Simulation summary

Crystal; Symmetry; Functional; Result
BN9; R3; r²SCAN, of the electrons alone; "birefringence 0.333; refractive index 1.534"
MgBiPo; R-3m; r²SCAN+rVV10; "density 6.90 g/cm³; energy above competing phases 60 meV/atom; cohesive energy 2.70 eV/atom; states at Fermi level 0.01 per eV per atom"
La2Ni2I; P-1; r2SCAN; bulk modulus 50 GPa
NaLi2PH2; Pmc21; r²SCAN+rVV10; volume 12.9 Å³/atom
VIrGe; Pnma; r2SCAN; magnetic moment 0.00 μB/atom
BiSbSeS2; R3m; r²SCAN+rVV10; magnetic moment 0.00 μB/atom
NaBaBiF6; P3; r2SCAN; magnetic moment 0.00 μB/atom
TiTa2S6; P-31m; r²SCAN+rVV10; magnetic moment 0.00 μB/atom
Rb2NiS2; Immm; r2SCAN; electronic permittivity by r2SCAN 5.14
Li2BaAs2; I4/mmm; r²SCAN+rVV10, without spin-orbit coupling; electron effective mass 0.42 m_e
La2Hg6Cd8Zn3; R-3m; r2SCAN; magnetic moment 0.00 μB/atom
Na2ZrBr6; P-31m; HSE06; calculated band gap 3.78 eV